{"formula": "low-density amorphous InGaZnO4 (5.24 g/cm³)", "case": "In atom (bonded to 5 O; to 4 O without the defect; 2.82 Å from the defect) at an O vacancy holding one H (charge +1; as H on metal; the missing O was bonded to 2 In and 2 Zn; nearest metals Zn at 1.7 Å, In at 2.3 Å, Zn at 2.4 Å, In at 2.8 Å and Zn at 4.3 Å)", "xc": "r2SCAN", "remark": "not checked against measurements; a learned potential made the glass; includes a lasting rearrangement of the glass; without the cell's charged background, about 0.2 eV higher per unit of positive charge; with the core hole its sign may differ", "initial-state indium 1s core-electron binding energy minus its mean value in the film without defects [eV]": 0.20, "initial-state chemical shift of the In 1s XPS binding energy from the same atom's defect-free value [eV]": -0.92}